Calculated properties

## SnSSe [P3m1], P3m1 order with 10% unlike pairs
r2SCAN+D3(BJ) results
volume: 24.6 Å³ per atom

## ZrSSe, sheet
PBEsol+SOC results
EA: 5.36 eV

## ordered Ga0.5Al0.5Sb0.25P0.25As0.5 [Aem2], -4.5% biaxial strain in the (010) plane
mBJ results
me*: 0.25 m₀

## Pb2SbVO6 [Amm2], +0.75% biaxial strain in the (100) plane
DFT (PBE) results
theoretical electronic band gap: 1.51 eV